Computed values

ωB97M-V//ωB97X-D3(BJ) predicts that gaseous Y(NH2)(OiPr)2 (name: amidodiisopropoxoyttrium) has a N 2p character of the orbital vacated on vertical ionization of 89 %, an Y 4d character of the orbital vacated on vertical ionization of 7 % and an rms radius of the hole orbital for vertical ionization of 1.3 Å.